First-principles data

compound	functional	remark	result
Mo(110) with adsorbed Zn(C2H5)F	rev-vdW-DF2	some starts fell apart, so it may be short-lived	adsorption zero-point energy difference, adsorbed minus free state -0.06 eV; total net Bader charge summed over the adsorbate atoms -0.87 e; change in work function due to adsorption of one adsorbate per 1.12 nm² -0.41 eV; highest harmonic vibrational frequency of the adsorbate 2995 cm⁻¹
atomic F adsorbed on Si-terminated hexagonal MoSi2(10-11)	rev-vdW-DF2	-	adsorption zero-point energy difference, adsorbed minus free state 0.05 eV; total net Bader charge summed over the adsorbate atoms -0.88 e; change in work function due to adsorption of one adsorbate per 1.07 nm² 0.20 eV; highest harmonic vibrational frequency of the adsorbate 592 cm⁻¹
Ru(10-15) with adsorbed RuO3	rev-vdW-DF2	-	adsorption zero-point energy difference, adsorbed minus free state 0.03 eV; total net Bader charge summed over the adsorbate atoms -1.53 e; change in work function due to adsorption of one adsorbate per 1.35 nm² 0.35 eV; highest harmonic vibrational frequency of the adsorbate 597 cm⁻¹